Simulation summary

a single Rh adatom at an A step (with a square microfacet) of Os(0001) by transition-state theory on r²SCAN+rVV10 (remark: this method missed its lab check on barriers; the prefactor is assumed, and may be tenfold off) -> rate constant k(25 °C) per path for descent of the step by the exchange mechanism 3.7e-09 s⁻¹, rate constant k(100 °C) per path for descent of the step by the exchange mechanism 6.2e-05 s⁻¹, rate constant k(250 °C) per path for descent of the step by the exchange mechanism 4.0 s⁻¹, rate constant k(400 °C) per path for descent of the step by the exchange mechanism 1900 s⁻¹
lone Pt adatom at a step of V(110) whose edge runs along a close-packed row by transition-state theory on r²SCAN+rVV10 with PBEsol's prefactor (remark: this method missed its lab check on barriers; the prefactor is assumed, and may be tenfold off) -> rate constant k(25 °C) per path for descent of the step by the exchange mechanism 1.8e+07 s⁻¹, rate constant k(100 °C) per path for descent of the step by the exchange mechanism 1.7e+08 s⁻¹, rate constant k(250 °C) per path for descent of the step by the exchange mechanism 2.2e+09 s⁻¹, rate constant k(400 °C) per path for descent of the step by the exchange mechanism 9.3e+09 s⁻¹